Simulation summary

Calculations on zinc-blende GaN with DFT-PBEsol (remark: doubtful: it includes the strain energy of another functional's geometry) yield an energy relative to the wurtzite structure of 6.00 meV/atom.